DFT results

| Compound | Space group | Case | Method | Theoretical energy gap [eV] | expt. |
|---|---|---|---|---|---|
| GeC | Imm2 | - | GGA-PBEsol | 0.00 | - |
| MnP-type WP | - | +1.5% (001) biaxial strain | r²SCAN | 0.00 | unstrained WP (B31, Pnma): band gap 0 eV (a metal, no gap) |
| CuNO₃ | R3̄c | - | MS0 | 0.26 | - |
| CuAl2Se3I | Cm | at 8 GPa | r²SCAN+D3(BJ) | 1.67 | - |
| GaSiO₃ | P3̄1m | +2.25% shear deformation between [0001] and [112̄0] | HSE | 5.43 | - |
| PbHgCl₆ | R3̄ | in the HgSnCl₆ lattice | WC | 0.68 | - |
| WTiC | P31m | - | r²SCAN | 0.00 | - |
| Al₂Te₂ClI | P1 | - | vdW-DF3-opt1 | 1.71 | - |
| B₂NP | P4̄m2 | - | PBEsol+D3(BJ) | 1.11 | - |
| AlGaInP₃ | C222₁ | - | DD-PBE0+SOC | 2.18 | - |
| CdAg₂SiSe₃Te | Cm | - | DD-r²SCANH | 1.37 | - |
| Al₃InP₂Sb₂ | Cm | - | DSH | 1.39 | - |
| RuP₄ | P2₁/c | in the CdP₄ lattice | HSE06@PBE | 1.34 | unstrained RuP4 (r, CdP4 type, P21/c): band gap 0.38 eV (powder, 300 to 500 K, thermal gap, twice the resistivity activation energy, resistivity vs temperature) |
| MgSiO₃ post-perovskite | Cmcm | - | HISS | 8.64 | MgSiO3 (enstatite, Pbca): band gap 8.8 eV (300 K, normal-incidence specular reflectance) |
| Zn₂Hg₃Te₅ | I4̄m2 | [001] axis strained by +2.4%, remaining dimensions unchanged | HSE | 0.54 | - |
| CdScKF₆ | P312 | - | r²SCAN+SOC | 5.95 | - |
| Au2AgPd2Sn | P-4m2 | on the lattice of Au2AgIn2Sn | LDA | 0.00 | - |
| NaKO | P4/nmm | - | LDA | 2.61 | - |
| Pb₇S₃Se₄ | R3m | - | HSE | 0.78 | - |
| KB₃S₅ | P1 | uniaxial strain ∥ [010]: -1.2% | DD-PBE0 | 4.35 | - |
| TiSiO4 | I-4 | - | rSCAN | 4.49 | - |
| GeCl₃ | R3̄ | - | HISS | 5.45 | - |
| SnGe₈Si₃ | Pmm2 | - | HSEsol | 0.58 | - |
| GaLi₃Ca₂ | Cm | in the Ca₂Au₃Ga lattice | r²SCAN+SOC | 0.00 | - |
| In₄S₄TeSe | Imm2 | +3% shear deformation between [010] and [001] | HSE | 2.42 | - |
| KPH₂ | Imm2 | - | GGA-PBEsol | 1.89 | - |
| Al₃InN₃P | Pm | - | sX-LDA | 0.18 | - |
| TaLaBa₂O₆ | C2/m | - | ωB97X | 10.22 | - |
| Sn₂Li₄Se₃STe₂ | P1 | - | r²SCAN0 | 3.39 | - |
| FeLaGe₃ | I4mm | - | rev-vdW-DF2 | 0.00 | - |
| TiHfCSb | P6₃mc | - | r²SCAN+rVV10 | 0.00 | - |
| BiLiRb₂ | Cmcm | -1% (001) biaxial strain | LDA | 0.46 | - |